* bare GaAs(111)B surface in its (2×2) phase, neutral Se atom on As's site, 1.66 nm² cell: rev-vdW-DF2//r2SCAN+rVV10 (remark: r2SCAN+rVV10 missed its lab check; the dopant has lost some of that site's bonds) layer-5-to-adatom-position segregation energy, negative if favored 0.20 eV
* clean InN(0001)-2×2 with In adatoms, neutral Si atom on In's site, 1.30 nm² cell: RPBE//r2SCAN+rVV10 (remark: r2SCAN+rVV10 missed its lab check; the polar slab has an unscreened field) layer-5-to-adatom-position segregation energy, negative if favored 2.91 eV, segregation energy from the fifth atomic layer to a top-layer site that bears an adatom (negative if favourable) 0.31 eV, segregation energy from the fifth atomic layer to a threefold top-layer site (negative if favourable) 0.38 eV, total-energy difference E3 − E5 for segregation from the fifth to the third atomic layer -0.22 eV